Calculated properties

When Mg4O3F2 in #12 is calculated with r2SCAN meta-GGA, the lowest q = 0 optical phonon frequency ν_opt (minus sign if imaginary) is 195.3 cm-1, the average lattice thermal conductivity at 300 K is 12.91 W/(m K) and the isotropic average of the lattice thermal conductivity tensor at 300 K in the absence of isotopic disorder is 13.19 W/(m K).

We ran PBEsol+D3 on LiSrP in #187 and found that its ΔHf is -0.97 eV per atom.